First-principles data

With DFT-r2SCAN, we obtain for the cobalt nickel silicide CoNiSi2 (P21) an atomic volume of 11 Å³ per atom.

With HSE03, we obtain for the (100) surface of Hf2Nb2CN2 (Imm2) (8.8 Å film) a density of states N(E) averaged over approximately EF ± 0.2 eV of 0.347 states/eV per atom.

With HISS, we obtain for a free-standing 2D crystal of hafnium vanadium tin sulfide HfV2SnS8 (Pm) (layer count 2) (remark: doubtful) a calculated band-gap energy of 0.5 eV.

Calculations on RuPd8 intermetallic (I4/mmm) with DFT-r2SCAN yield a density of states N(E) averaged over approximately EF ± 0.4 eV of 0.959 states/eV per atom, a near-EF spin polarization of -20.89 % and a largest local spin magnetic moment μ_spin of 2.456 μ_B.

With DFT-HSE06, we obtain for Cd7HgSe7Te (P3m1) a calculated largest energy gap near the Fermi level of 0.592 eV and a calculated energy gap between occupied and unoccupied states of 0.592 eV.

Calculations on Hf3N2O3 (Cmc21) with DFT-r2SCAN yield an a-axis length of 3.939 Å, a lattice parameter b of 10.62 Å and a c of 10.71 Å.

With DFT-r2SCAN, we obtain for Cd4ZnS4Te(010) surface (Imm2) (slab thickness = 8.3 Å) a CBM depth below vacuum of 4.0 eV.

With r2SCAN+SOC, we obtain for a neutral Zr vacancy (next to 1 Y, 4 Zn and 8 Zr) in YZr2Zn (P4mm) (32-atom cell) a density of states N(E) averaged over approximately EF ± 0.4 eV of 0.956 states/eV per atom.

With DFT-r2SCAN, we obtain for antiperovskite Co3AlC a density of states N(E) averaged over approximately EF ± 0.4 eV of 0.680 states/eV per atom.

Calculations on the point defect Pb_Mg (site 1 of 5) in Mg15Y intermetallic (P-6m2) (substituted fraction x = 1/45) with DFT-PBEsol yield a density of states N(E) averaged over approximately EF ± 0.4 eV of 0.496 states/eV per atom.

Calculations on Co4Pd3 intermetallic (P3m1) with DFT-PBEsol yield a B0 of 217 GPa.

Calculations on Sn3GeO8 (Cm) with DFT-HSE06 yield a calculated largest energy gap near the Fermi level of 3.817 eV and a calculated energy gap between occupied and unoccupied states of 3.817 eV.